{"compound": "Ge vacancy near the SiO2/relaxed Si0.25Ge0.75(001) interface", "system": "4.7 Å into the Si0.25Ge0.75 from interface 2, at a site bonded to 3 Ge + 1 Si", "method": "HSE06", "remark": "one site in one model", "net spin magnetic moment in charge state -3 [μB]": 1, "d_min(Ge–Ge) across the vacancy, q = -3 [Å]": 3.24, "largest atomic Hirshfeld spin population, on Ge, charge state -3 [μB]": 0.31}
{"compound": "hydroxylated monoclinic HfO2(-111), with 2.3 terminal OH and 2.3 bridging OH per nm²", "system": "surface Hf atom (bonded to 6 O, and to O of the adsorbate; 1.9 Å below the adsorbate-free surface's top heavy atom) beside the adsorbed product of the step O-Ta(NMe2)4* + H2O → O-Ta(NMe2)3(OH)* + HNMe2 (earlier: Ta(NMe2)5 binds at O-H and loses NMe2 as HNMe2), coverage 0.76 per nm²", "method": "r2SCAN ΔSCF on r2SCAN+rVV10 geometries", "remark": "its lab check passed, but had no case like this; the product may have lower forms; less sure for a transition metal in a compound", "Hf 4f7/2 CLS relative to the substrate component [eV]": -0.01, "Hf 4f7/2 BE shift from the substrate line (initial-state part only) [eV]": -0.05, "final-state (screening) contribution to the Hf 4f7/2 binding energy shift from the substrate line [eV]": 0.04}